When CaV2TeO8 (C2/m) is calculated with r²SCAN, the b-axis electron effective mass is 0.75 m_e, the electron effective mass along the a axis is 1.2 m_e and the conduction-band effective mass along c is 9.2 m_e.
We ran r²SCAN on MgAu7 (Fm-3m) and found that its absorptive part of the interband relative permittivity at 0.5 eV is 61, its absorptive part of the interband relative permittivity at 0.75 eV is 19, its absorptive part of the interband relative permittivity at 1 eV is 10, its absorptive part of the interband relative permittivity at 1.25 eV is 5.8, its absorptive part of the interband relative permittivity at 1.5 eV is 3.9 and its absorptive part of the interband relative permittivity at 2 eV is 2.4.
When Y₅MgPd₆ (No. 71) is calculated with r²SCAN, the shortest Y–Pd distance is 2.93 angstrom and the shortest Mg–Pd distance is 2.99 angstrom.
We ran r²SCAN on TiGeAs (P4/nmm) and found that its Fermi-level DOS projected onto Ti 3d orbitals (per eV per Ti atom) is 0.61, its Fermi-level DOS projected onto Ge 4s orbitals (per eV per Ge atom) is 0.021, its Fermi-level DOS projected onto Ge 4p orbitals (per eV per Ge atom) is 0.15, its Fermi-level DOS projected onto As 4s orbitals (per eV per As atom) is 0.008 and its Fermi-level DOS projected onto As 4p orbitals (per eV per As atom) is 0.22.